Crystal  Symmetry  System  Functional  Mean Fermi velocity [10⁵ m/s]  Drude plasma energy (mean over directions) [eV]  Resistivity times mean free path, ρλ (mean over directions) [10⁻¹⁶ Ω m²]  experiment
Ag  Fm-3m, No. 225  P = 3 GPa  AM05  14.26  9.316  8.217  Ag (Fm-3m) at ambient pressure: plasma energy = 9.2 eV (optical constants)